Calculated properties

Calculations on ordered Mg2Ge0.5Si0.5 [R-3m] with Boltzmann equation in r²SCAN+rVV10 yield a ratio of coherence conductivity κc to total lattice thermal conductivity κL at 300 K (BTE with the r2SCAN functional) of 3.12 %, a max-to-min anisotropy ratio of the phonon thermal conductivity at 300 K from r²SCAN BTE calculations of 1.12, a lowest directional κL at 300 K (r2SCAN, phonon BTE) of 6.61 W m⁻¹ K⁻¹, a r2SCAN BTE mode-averaged phonon linewidth normalized by frequency at 300 K of 1.26 % and a κl,avg (300 K, phonon BTE, r2SCAN) of 7.13 W m⁻¹ K⁻¹. Calculations on the La4C5Cl2 (312) surface [C2/m] with r2SCAN meta-GGA yield an E_vac − EF of 1.99 eV. Calculations on tin ditelluride [I-42d] with HSE06+D3 yield a calculated minimum direct energy gap of 1.02 eV, a theoretical density of 5.95 g/cm³ and an E_compound − E_competing phases of 102 meV atom⁻¹. Calculations on Zr10Al3Sb3 [P-62m] with r2SCAN meta-GGA yield a theoretical density of 6.50 g/cm³, an E_compound − E_competing phases of 29 meV atom⁻¹, a cohesive energy of 5.36 eV atom⁻¹ and a D(EF) of 0.46 per eV per atom. With r2SCAN meta-GGA, we obtain for Li2Ca2Ta3O10 [I4/mmm] a K0 of 129 GPa. With r2SCAN meta-GGA, we obtain for Mg2CdTe3 [Cmc21] a theoretical density of 4.39 g/cm³, an E_compound − E_competing phases of 3 meV atom⁻¹ and a cohesive energy of 2.78 eV atom⁻¹. Calculations on Nb3SBr6Cl [Cm] with r²SCAN+rVV10 yield an average volume per atom of 24.8 Å³ per atom. Calculations on LaMnFeGe2 [I-4m2] with r2SCAN meta-GGA yield a highest magnetic moment on any atom of 3.55 μB, a saturation magnetization of 0.00 T, an abs(P(EF)) of 0.00 % and an energy change from FM to the most stable non-FM ordering of -60 meV per magnetic atom. With phonons alone in r²SCAN, at 300 K, we obtain for Sc8N5 [R-3m] an electron MFP at 300 K (r²SCAN, incl. SOC correction if any) of 6.4 nm and a r2SCAN electron-phonon resistivity at 300 K, SOC-corrected where applicable of 34.92 μΩ cm. Calculations on NiZnGa [P63/mmc] with r2SCAN meta-GGA yield a formation energy of -0.20 eV atom⁻¹. Calculations on GaSiO3 [P-31m] with Boltzmann equation in r²SCAN yield a ratio of coherence conductivity κc to total lattice thermal conductivity κL at 300 K (BTE with the r2SCAN functional) of 1.00 %, a max-to-min anisotropy ratio of the phonon thermal conductivity at 300 K from r²SCAN BTE calculations of 1.66, a lowest directional κL at 300 K (r2SCAN, phonon BTE) of 29.91 W m⁻¹ K⁻¹, a mode-averaged phonon linewidth normalized by frequency at 300 K with the r2SCAN meta-GGA of 0.7 % and an average lattice thermal conductivity at 300 K (r2SCAN) of 43.07 W m⁻¹ K⁻¹. Calculations on GdCu6O8Cl [Fm-3m] with r²SCAN+U (remark: the magnetic order is undecided) yield a highest magnetic moment on any atom of 6.84 μB, a saturation magnetization of 0.18 T, an abs(P(EF)) of 100 % and an energy change from FM to the most stable non-FM ordering of -2 meV per magnetic atom.